We ran LAK on r²SCAN geometries on a Ga atom (bonded to 4 O at 1.82 to 1.87 Å) (the lower in coupling of 2 such) in low-density non-crystalline InGaZnO4 (mass density 5.24 g/cm³) (melt-quench model no. 6, without defects) (remark: such values missed their lab check; a learned potential made the glass) and found that its ⁷¹Ga QCC (C_Q) is 12.6 MHz.